When MgSiO3 in Pm-3m is calculated with HSE06 hybrid DFT, the calculated minimum direct band gap is 5.855 eV. Measurements on MgSiO3 (enstatite, Pbca) find a band gap of 8.8 eV (300 K, normal-incidence specular reflectance).
When orthorhombic ZnSiN2 in Pna2_1 (-1% isotropic strain within the (001) plane) is calculated with HSE06+BSE, the n at 589 nm including e–h interaction is 2.289. In experiments on ZnSiN2 (Pna21), the refractive index is 2.179 (film, at 676.4 nm, in the basal plane, TE min guided mode, assumed to be n_x).
We ran HISS on tetragonal ordered CeMnSi0.25Ge0.75 in I4mm (20 GPa) and found that its calculated VBM–CBM gap is 0.00 eV.
When rock-salt ScS in Fm-3m (-0.75% uniaxial strain along [001]) is calculated with HSE06 hybrid DFT, the N(E) within ~0.2 eV of E_F is 0.415 states/eV per atom, the Fermi velocity averaged over the Fermi surface is 9.251 10⁵ m/s, the ΔE vs. the undeformed cell is 0.754 meV/atom and the uniaxial stress (tension positive) is -1.913 GPa.
We ran r2SCAN meta-GGA on BaEu4Sc in P4/mmm and found that its C13 is 13.04 GPa, its C33 is 21.22 GPa, its C44 is 13.17 GPa, its maximum atom-resolved spin moment is 7.446 μB, its ν (Hill average) is 0.263 and its longitudinal sound velocity v_l (polycrystalline) is 2.252 km s⁻¹.
We ran r²SCAN+D3(BJ)-ATM on rhombohedral SiBiTe3 in R-3 and found that its ΔE_f is -0.22 eV atom⁻¹.
We ran DFT-LDA on cubic LuNi4Au intermetallic in F-43m and found that its N(E) within ~0.2 eV of E_F is 1.029 states/eV per atom.
We ran LC-ωPBE+SOC on rhombohedral TlAsS2 in R3m and found that its calculated minimum direct band gap is 5.773 eV. As measured, TlAsS2 (lorandite, P21/c) has a band gap of 1.8 eV.
When triclinic Na2YAuI5Br in P1 is calculated with HSE06 hybrid DFT, the softest optical mode frequency at q = 0 (negative if unstable) is 25.72 cm^-1.
We ran r2SCAN meta-GGA on tetragonal rhodium nickel antimonide (Rh2NiSb) in I4/mmm and found that its cell volume per atom is 14.4 Å³ per atom.
We ran r2SCAN meta-GGA on tetragonal lanthanum platinum silicide (LaPt2Si2) in I4/mmm and found that its N(E) within ~0.2 eV of E_F is 0.540 states/eV per atom, its intraband plasma frequency ω_p (isotropic average) is 5.020 eV, its ω_p (basal plane) is 4.710 eV, its intraband plasma energy for polarisation parallel to the c axis is 5.589 eV, its ⟨ρλ⟩ (orientational average) is 12.09 10⁻¹⁶ Ω m² and its basal-plane ρλ is 13.03 10⁻¹⁶ Ω m².
When rhombohedral ordered Hg0.25Mg0.75S0.75Te0.25 in R3m is calculated with SevenNet-l3i5 (machine-learned potential), the C44 is 14.02 GPa, the ν (Hill average) is 0.355, the longitudinal sound velocity v_l (polycrystalline) is 4.122 km s⁻¹, the v_t (polycrystal) is 1.953 km s⁻¹ and the θ_D from the mean sound velocity is 219.6 K.